Calculated properties

When the (100) BeHgZn3Te5 surface (Imm2) (8.5 Å thick film) is calculated with r2SCAN, the electron affinity (EA) is 3.64 eV.
We ran HISS on the (11-20) surface of Cd2HgSSe2 (P3m1) (6.4 Å film) and found that its electron affinity (EA) is 3.97 eV.
We ran r2SCAN on a (1 1 0) slab of orthorhombic ordered Sn$_{0.5}$Si$_{1.5}$GeC (Fmm2, no. 42) (film thickness 4.9 Å) and found that its electron affinity (EA) is 4.08 eV.
We ran PBEsol on the (100) surface of Ba2TiSe4 (I4/mmm) (9.8 Å film) and found that its electron affinity (EA) is 4.08 eV.
We ran PBEsol on a (1 0 0) slab of orthorhombic YbCoO$_{3}$ (Pnma, no. 62) (film thickness 10.8 Å) (remark: 4f levels left out) and found that its electron affinity (EA) is 4.86 eV.
We ran r²SCAN+SOC on a (0 0 1) slab of cubic PdAsS (P2$_{1}$3, no. 198) (film thickness 11.8 Å) and found that its electron affinity (EA) is 5.08 eV.
We ran r²SCAN+D3(BJ) on a (11$\bar{2}$0) slab of rhombohedral HgZn$_{2}$S$_{2}$Se (R3m, no. 160) (film thickness 3.9 Å) and found that its electron affinity (EA) is 3.62 eV.
We ran r2SCAN on the (10-10) surface of MgZnSSe (P63mc) (6.9 Å film) and found that its electron affinity (EA) is 3.42 eV.
When a (11$\bar{2}$0) slab of rhombohedral LiAuH$_{2}$ (R$\bar{3}$m, no. 166) (film thickness 11.0 Å) is calculated with HSE06 (remark: doubtful: the k-points may have missed a band edge, or a crossing of bands), the electron affinity (EA) is 3.61 eV.
We ran r2SCAN on the (100) surface of Cd4HgSSe4 (Imm2) (6.4 Å film) and found that its electron affinity (EA) is 4.28 eV.
When a two-dimensional structure of 2H-WTe$_{2}$ (4-layer) is calculated with r²SCAN+rVV10, the electron affinity (EA) is 3.76 eV.
When a (10$\bar{1}$0) slab of rhombohedral ordered Cd$_{0.5}$Hg$_{0.5}$S (R$\bar{3}$m, no. 166) (film thickness 7.1 Å) is calculated with r²SCAN+D3(BJ), the electron affinity (EA) is 4.62 eV.
We ran N12-SX on a two-dimensional structure of monoclinic HfTe$_{5}$ (Cm, no. 8) (3-layer) (remark: doubtful) and found that its electron affinity (EA) is 4.02 eV.
We ran rVV10 on a two-dimensional structure of monoclinic V$_{2}$MnBr$_{6}$ (C2/m, no. 12) (2-layer) (remark: not the ground state) and found that its electron affinity (EA) is 4.47 eV.
When a (11$\bar{2}$0) slab of rhombohedral ordered In$_{0.2}$Ga$_{0.8}$P$_{0.4}$Sb$_{0.6}$ (R3m, no. 160) (film thickness 6.3 Å) is calculated with LDA, the electron affinity (EA) is 4.82 eV.
When a (010) slab of SrTa$_{2}$O$_{6}$ (slab thickness of about 8 Å, indexed in the ordered cell, Ta atoms nearest the surface replaced with V) is calculated with optPBE-vdW, the electron affinity (EA) is 4.17 eV.
When a (1 1 0) slab of half-Heusler TiIrAs (film thickness 10.4 Å) is calculated with r2SCAN, the electron affinity (EA) is 4.22 eV.
We ran HISS on the (11-20) surface of Ba4N2HBr (R-3m) (4.0 Å film) and found that its electron affinity (EA) is 0.92 eV.
We ran HSE06 on a (1 0 0) slab of tetragonal ordered In$_{0.2}$Ga$_{0.8}$As (I$\bar{4}$m2, no. 119) (film thickness 4.1 Å) and found that its electron affinity (EA) is 3.52 eV.
In the lab, SnS (Pnma) shows an electron affinity of 3.65 eV (single crystal, 300 K, XPS and IPES). When a (0 0 1) slab of tetragonal SnS (P4/nmm, no. 129) (film thickness 5.7 Å) is calculated with HSE06, the electron affinity (EA) is 2.88 eV.
We ran r2SCAN on a two-dimensional structure of HfSeTe and found that its electron affinity (EA) is 4.80 eV.
When a sheet of Sn4PtS3Se7 (Cm) (2 layers) is calculated with rev-vdW-DF2 (remark: doubtful), the electron affinity (EA) is 5.47 eV.
We ran LAK on a sheet of W2SnS4Se2 (remark: doubtful) and found that its electron affinity (EA) is 4.97 eV.
We ran HSE06 on a neutral Cl vacancy defect in a sheet of AsSeCl (36-atom simulation cell) (remark: doubtful) and found that its electron affinity (EA) is 4.31 eV.